First-principles data

Q: What does r2SCAN meta-GGA give for BaMgSbH [P4/nmm]?
A: The net spin moment is 0.00 μB per atom.

Task: estimate the r2SCAN meta-GGA result for BaBiCuS3 [P2_1/m, no. 11].
Answer: net spin moment 0.00 μB per atom

Q: What does r2SCAN meta-GGA give for La3Si6N11 [P4bm, no. 100]?
A: The net spin moment is 0.00 μB per atom.

Task: estimate the rev-vdW-DF2 result for Sn2OF2 [C2/m, no. 12].
Answer: net spin moment 0.00 μB per atom

Q: What does HSE06 hybrid DFT give for Cu2GaAlTe4 [I-4, no. 82]?
A: The net spin moment is 0.00 μB per atom.

Task: estimate the r2SCAN meta-GGA result for Al3Ge5Si2As2 [P-4m2].
Answer: net spin moment 0.00 μB per atom

Task: estimate the r2SCAN+rVV10 result for K2NaAlH6 [Fm-3m, no. 225].
Answer: net spin moment 0.00 μB per atom

Q: What does HSE06 hybrid DFT give for double perovskite Ba2CdTeO6?
A: The net spin moment is 0.00 μB per atom.

Q: What does r2SCAN meta-GGA give for BeB2 [P6/mmm]?
A: The net spin moment is 0.00 μB per atom.

Task: estimate the r2SCAN+rVV10 result for CsNiI3 [P63/mmc].
Answer: net spin moment 0.00 μB per atom

Task: estimate the r2SCAN meta-GGA result for Pr2CoScO6 [P21/c] (remark: 4f moments left out).
Answer: net spin moment 0.00 μB per atom

Task: estimate the r2SCAN meta-GGA result for PbPa2ZrO8 [I-4, no. 82].
Answer: net spin moment 0.00 μB per atom

Task: estimate the r2SCAN meta-GGA result for Ca2YPt [Cmcm, no. 63].
Answer: net spin moment 0.20 μB per atom

Task: estimate the r2SCAN+rVV10 result for BiSI [P3m1, no. 156].
Answer: net spin moment 0.00 μB per atom

Task: estimate the r2SCAN+rVV10 result for IrSBr [Pmmn, no. 59].
Answer: net spin moment 0.00 μB per atom

Task: estimate the r2SCAN meta-GGA result for KBi2O2Cl3 [Cmcm, no. 63].
Answer: net spin moment 0.00 μB per atom

Task: estimate the r2SCAN+rVV10 result for Cs2HgP4O12 [I-4, no. 82].
Answer: net spin moment 0.00 μB per atom

Q: What does r2SCAN meta-GGA give for Li8TiS6 [P6_3cm, no. 185]?
A: The net spin moment is 0.00 μB per atom.

Q: What does DFT (PBEsol) give for HfTaB4 [Immm, no. 71]?
A: The net spin moment is 0.00 μB per atom.

Task: estimate the r2SCAN+rVV10 result for YBi2O4Cl [P4/mmm, no. 123].
Answer: net spin moment 0.00 μB per atom

Task: estimate the r2SCAN+rVV10 result for K4Hg3Sn3F18 [P-3, no. 147].
Answer: net spin moment 0.00 μB per atom

Q: What does r2SCAN+rVV10 give for NaSr2MnH6 [Fm-3m, no. 225]?
A: The net spin moment is 0.00 μB per atom.

Q: What does r2SCAN meta-GGA give for RbPd2Bi2 [I4/mmm, no. 139]?
A: The net spin moment is 0.00 μB per atom.

Task: estimate the r2SCAN meta-GGA result for AsPO4 [Cc].
Answer: net spin moment 0.00 μB per atom

Q: What does optB88-vdW give for rhombohedral Bi2Te3?
A: The net spin moment is 0.00 μB per atom.

Q: What does r2SCAN+rVV10 give for Hg3PCl3 [P-3m1]?
A: The net spin moment is 0.00 μB per atom.

Task: estimate the r2SCAN+rVV10 result for CaPtSi [P2_13, no. 198].
Answer: net spin moment 0.00 μB per atom

Task: estimate the r2SCAN meta-GGA result for CaMgCd4 [P6/mmm, no. 191].
Answer: net spin moment 0.00 μB per atom

Q: What does r2SCAN+rVV10 give for NaAlGeO4 [P6_3, no. 173]?
A: The net spin moment is 0.00 μB per atom.

Q: What does r2SCAN meta-GGA give for Na3SbS3 [R3m, no. 160]?
A: The net spin moment is 0.00 μB per atom.

Q: What does DFT (PBEsol) give for ZrSnS2 [P6_3/mmc, no. 194]?
A: The net spin moment is 0.00 μB per atom.

Q: What does r2SCAN+rVV10 give for YBC [Cmcm]?
A: The net spin moment is 0.00 μB per atom.